Simulation summary

WF6 adsorbed on a full inhibitor layer of bis(dimethylamino)dimethylsilane (bound by SiMe2(NMe2)2 + H* → SiC4H12N* + C2H7N; 1.8 per nm²) on amorphous Al2O3 surface with an OH density of 7.2 nm⁻² (10 Pa gas pressure, 1.11 nm² cell) was studied in transition-state theory on rev-vdW-DF2//r²SCAN+rVV10 (remark: not checked against measurements; one patch of a glass that a learned potential made; the slab has a lower form; with estimated vibrations), where its log10(equilibrium coverage) of the molecularly adsorbed species at 400 °C, as a fraction of sites and with reactions neglected equals -10.2.
Within transition-state theory on r²SCAN+rVV10, H2O adsorbed on a full inhibitor layer of ethanol (bound by EtOH + OH* → C2H5O* + H2O; 3.4 per nm²) on amorphous SiO2 surface with an OH density of 4.1 nm⁻² (10 Pa gas pressure, 1.45 nm² cell) (remark: this method missed its lab check on layers' densities and losses; one patch of a glass that a learned potential made; the slab has a lower form) is found to have a log10(equilibrium coverage) of the molecularly adsorbed species at 250 °C, as a fraction of sites and with reactions neglected of -6.9.
SiCl4 adsorbed on Si(100)-(2×1) with two H per dimer, one on each dimer atom (10 Pa gas pressure, 1.18 nm² cell) was studied in transition-state theory on ωB97M-V//r²SCAN+rVV10 (remark: not checked against measurements), where its log10(equilibrium coverage) of the molecularly adsorbed species at 250 °C, as a fraction of sites and with reactions neglected equals -8.6.
Within transition-state theory on optB88-vdW//r²SCAN+rVV10, SiH2I2 adsorbed on a full inhibitor layer of (dimethylamino)trimethylsilane (bound by SiMe3(NMe2) → SiC5H14N* + ½ H2; 2.0 per nm²) on bare W(110) (1.48 nm² cell, gas at 10 Pa) (remark: not checked against measurements; with estimated vibrations) is found to have a log10(equilibrium coverage) of the molecularly adsorbed species at 400 °C, as a fraction of sites and with reactions neglected of -9.7.
Within transition-state theory on r²SCAN+rVV10, tricarbonyl(trimethylenemethane)ruthenium adsorbed on a full inhibitor layer of butanal (bound by butanal → C4H7O* + ½ H2; 3.8 per nm²) on bare Ru(0001) (1.57 nm² cell, gas at 10 Pa) (remark: not checked against measurements; with estimated vibrations) is found to have a log10(equilibrium coverage) of the molecularly adsorbed species at 250 °C, as a fraction of sites and with reactions neglected of -8.6.
Within transition-state theory on optB88-vdW//r²SCAN+rVV10, (tert-butyl)phosphine adsorbed on bare Si0.5Ge0.5(100), with buckled dimers (p(2×2)) (1.22 nm² cell, gas at 10 Pa) (remark: not checked against measurements; one random arrangement of the alloy) is found to have a log10(equilibrium coverage) of the molecularly adsorbed species at 250 °C, as a fraction of sites and with reactions neglected of 0.0.
Within transition-state theory on HSE06-D3(BJ)//r²SCAN+rVV10, HfCl4 adsorbed on a full inhibitor layer of pivalic acid (bound by tBuCOOH + NH2* → C5H9O2* + NH3; 3.4 per nm²), less one molecule per cell, on a-Si3N4 with 4.3 NH2/nm² and 4.3 NH/nm² (10 Pa gas pressure, 1.16 nm² cell) (remark: not checked against measurements; one patch of a glass that a learned potential made; the slab has a lower form; with estimated vibrations) is found to have a log10(equilibrium coverage) of the molecularly adsorbed species at 250 °C, as a fraction of sites and with reactions neglected of -0.6.
1-octanethiol adsorbed on bare Cu(111) (1.48 nm² cell, gas at 10 Pa) was studied in transition-state theory on optB88-vdW//r²SCAN+rVV10 (remark: not checked against measurements), where its log10(equilibrium coverage) of the molecularly adsorbed species at 250 °C, as a fraction of sites and with reactions neglected equals -1.1.